Calculated properties

crystal, symmetry, system, theory, remark, result
Li4Cr2(HPO4)3(PO4), P1, -, r2SCAN+U, -, per-atom electron population of the occupied Cr(3d) states 4.2; occupied Cr 3d band center relative to the valence band maximum -3.35 eV; per-atom electron population of the occupied H(1s) states 0.2; occupied H 1s band center relative to the valence band maximum -9.81 eV; per-atom electron population of the occupied P(3p) states 1.0; occupied P 3p band center relative to the valence band maximum -8.08 eV
FeNb₄C₂S₄, P2/m, -, HSE06, -, computed E_gap 0.00 eV
Li₁₆Nb₂ON₈, R-3, -, r2SCAN, -, average partial charge on lithium by Bader partitioning 0.86 e; average partial charge on niobium by Bader partitioning 2.15 e; average partial charge on oxygen by Bader partitioning -1.76 e; average partial charge on nitrogen by Bader partitioning -2.04 e
RbTb(SeO4)2, P-3, -, HSE06, 4f levels left out, computed minimum vertical gap between the valence and conduction bands 6.15 eV
Mg₂Zn₃Sn, P6₃/mmc, 119Sn Mössbauer spectrum, r2SCAN, -, "δIS (Sn, rel. to CaSnO₃ or SnO₂) 2.13 mm/s; electric quadrupole splitting at the tin nucleus -1.52 mm/s; principal EFG component Vzz at the Sn site 18.3 ×10²¹ V/m²; (Vxx − Vyy)/Vzz at the Sn site 0.00"
strontium aluminosilicate, P-3c1, -, HSE06, -, computed E_gap 6.57 eV
Sr₂LaGe₆, P6/mmm, -, r2SCAN, -, Ge–Ge nearest-neighbor distance 2.54 Å; La–Ge nearest-neighbor distance 3.36 Å; Sr–Ge nearest-neighbor distance 3.39 Å
Zr₉Al₄O₃, P6₃/mmc, -, r2SCAN, -, Zr–O nearest-neighbor distance 2.24 Å; Al–Al nearest-neighbor distance 2.70 Å
stannite copper cadmium tin sulfide, -, -, r2SCAN shifted to the HSE06 gap, -, ordinary-ray index of refraction at a wavelength of 589 nm 2.99; refractive index nc at 589 nm 3.11
KYMo₂O₈, Pbcn, -, r2SCAN, -, conduction-band effective mass along c 2.6 mₑ; a-axis electron effective mass 3.2 mₑ; me*[010] 16 mₑ
Sr3Al2NpO9, P-3m1, -, r2SCAN, -, density-of-states mass of conduction electrons 22 mₑ; effective density of states in the conduction band at room temperature 2.5e+21 cm^-3; E(next same-spin CB) − E(lowest CB) 0.00 eV; effective mass (holes) 2.0 mₑ; mh* (DOS) 1.9 mₑ; valence-band effective DOS at room temperature 6.6e+19 cm^-3
La₃PdPt₂Sn₃, P-62m, -, r2SCAN, -, density of states at the Fermi level with spin-orbit coupling 0.34 per eV per atom
HfMoGa₂, Pnma, -, r2SCAN, -, "per-atom electron population of the occupied Ga(4p) states 2.2; gallium 4p band centre (filled states only, Fermi level at zero) -3.77 eV"
Zr4RhAl, I422, -, r2SCAN, -, unscreened free-carrier plasma energy ħω_p 2.90 eV; lowest principal unscreened plasma frequency 2.12 eV; lowest plasmon frequency 16.82 eV; LSPR quality factor −ε′/ε″ (λ = 633 nm) 0.35; fraction of incident sunlight absorbed by an opaque specimen 36 %; visible transmittance T_vis at a film thickness of 10 nm 25 %
K₂Pd₂Tl, R-3m, -, r2SCAN+rVV10, -, density of states at the Fermi level with spin-orbit coupling 0.47 per eV per atom
Hg₃SeS₂, Cmc2₁, -, r2SCAN+rVV10, -, "per-atom electron population of the occupied Hg(5d) states 10; mercury 5d band centre (filled states only, Fermi level at zero) -6.60 eV; per-atom electron population of the occupied Se(4p) states 5.0; selenium 4p band centre (filled states only, Fermi level at zero) -2.47 eV; per-atom electron population of the occupied S(3p) states 5.0; sulfur 3p band centre (filled states only, Fermi level at zero) -2.92 eV"